Crystal, Functional, Remark, Adsorption energy relative to the free atom (negative = bound) [eV]
a single Ag adatom on Al(111) under 3% of biaxial compression, GGA-PBEsol, the same calculation in r2SCAN+rVV10 missed its lab check on metal adatoms, -2.337
a single C adatom on monolayer 1T-HfS2, rev-vdW-DF2, "not checked against measurements; the adatom is metastable, as it's lower once it enters or rearranges the surface", -3.576
single W adatom on the Cu(111) surface alloy with 25 at.% Ga in the outermost layer, GGA-PBEsol, the same calculation in r2SCAN+rVV10 missed its lab check on metal adatoms; functionals disagree on its spin; the added element's arrangement is assumed, -3.720
isolated Au adatom on a 1T-SnS₂ monolayer, GGA-PBEsol, the same calculation in r2SCAN+rVV10 missed its lab check on metal adatoms, -2.320
lone Ni atom adsorbed on Rh(111) with both in-plane lattice constants expanded by 3%, r²SCAN+rVV10, this method missed its lab check on metal adatoms; the slab's magnetism may be an artefact, -3.860
adsorbed Ni monomer on the clean (0001) surface of beta-Si₃N₄, GGA-PBEsol, "the same calculation in r2SCAN+rVV10 missed its lab check on metal adatoms; functionals disagree on its spin; the surface is metastable, as it has a lower form", -5.119
single Zn atom adsorbed on clean InAs(110), HSE06+D3(BJ)//r²SCAN+rVV10, the same calculation in r2SCAN+rVV10 missed its lab check on metal adatoms, -0.950
a single Ti adatom on Ta(110) under 1.5% of biaxial compression, RPBE, the same calculation in r2SCAN+rVV10 missed its lab check on metal adatoms; functionals disagree on its spin, -4.463
a single H adatom on Ag(110), RPBE, not checked against measurements, -1.896
single Cr atom adsorbed on the H-passivated Si(100)-2×1 surface with one H per dimer atom, GGA-PBEsol, "the same calculation in r2SCAN+rVV10 missed its lab check on metal adatoms; the adatom is metastable, as it's lower once it enters or rearranges the surface; it lies within the top layers, so is no ordinary adatom", -2.274
isolated W atom adsorbed on Ir(111) covered by two pseudomorphic Rh overlayers, RPBE, the same calculation in r2SCAN+rVV10 missed its lab check on metal adatoms; the added element's arrangement is assumed, -6.295
individual zinc atom on a bare (0001)-oriented alpha-Al₂O₃ substrate, rev-vdW-DF2, the same calculation in r2SCAN+rVV10 missed its lab check on metal adatoms, -0.314
isolated Ag adatom on Zr(0001), r²SCAN+rVV10, this method missed its lab check on metal adatoms; the slab's magnetism may be an artefact, -3.159
isolated Co adatom on a 1T-HfSe₂ monolayer, HSE06+D3(BJ)//r²SCAN+rVV10, the same calculation in r2SCAN+rVV10 missed its lab check on metal adatoms; functionals disagree on its spin, -2.488
isolated Na adatom on Hf(0001), r²SCAN+rVV10, this method missed its lab check on metal adatoms; the slab's magnetism may be an artefact, -2.087
single Ge adatom supported on a WS₂ monolayer sheet, HSE06+D3(BJ)//r²SCAN+rVV10, not checked against measurements, -1.278